| compound | case | functional | remark | ¹⁷O quadrupolar coupling constant C_Q [MHz] | electric-field-gradient (EFG) asymmetry η |
|---|---|---|---|---|---|
| non-crystalline InGaZnO4 formed by cooling at 270 kelvin per picosecond | O atom (bonded to 1 In, 1 Ga and 2 Zn; 2.49 Å from the defect) at interstitial H (charge +1; as a hydroxyl; nearest metals Ga at 2.4 Å, Zn at 2.4 Å, Zn at 2.6 Å, Zn at 2.9 Å and Zn at 3.2 Å) | r2SCAN | such values missed their lab check; a learned potential made the glass | 2.54 | 0.42 |